HSE06@PBE gives MgIr2O4 (Fd-3m) (+2% biaxial strain in the (001) plane) a calculated E<sub>g</sub>^dir of 2.583 eV. HSE03 gives Cs2LiLuCl6 (Fm-3m) a calculated E<sub>g</sub>^dir of 6.505 eV. r²SCAN gives Y<sub>3</sub>ScSi<sub>6</sub>N<sub>8</sub>O<sub>6</sub> (Cm) a calculated E<sub>g</sub>^dir of 3.374 eV. PBE0@PBE gives potassium lanthanum zirconium oxide (KLaZr<sub>2</sub>O<sub>6</sub>) (I-42m) a calculated E<sub>g</sub>^dir of 6.441 eV.